DFT results

HSE06 predicts that Rb2HfF6 (P-3m1, No. 164) (remark: without LO-TO splitting) has a highest Γ-point phonon frequency of 587 1/cm.

HSE06 gives Cs2TlScF6 (Fm-3m, No. 225) a calculated minimum direct band gap of 6.53 eV.

r2SCAN predicts that MgNpO4 (Cmmm) has an atomic volume of 12.3 Å³/atom.

r2SCAN gives Li2LaO2(OH) (P21/m, No. 11) a crystal density of 3.99 g/cm3, a decomposition energy (negative if stable) of 41 meV per atom and an E_coh of 4.97 eV/atom.